Crystal	Space group	Case	Theory	Result
Ba2MgB2O6	R-3m	Cd replacing B (CdB), on 1 of 8 sublattice sites	HSE06 hybrid DFT	theoretical widest gap near the Fermi level 4.718 eV; theoretical gap between filled and empty levels 0.000 eV; net spin moment of the cell 1 μB; largest spin moment on one atom 0.213 μB
YRu2	P63/mmc	(10-10) surface, 9.0 Å film	r2SCAN meta-GGA	density of states within about 0.2 eV of the Fermi level 1.221 states/eV per atom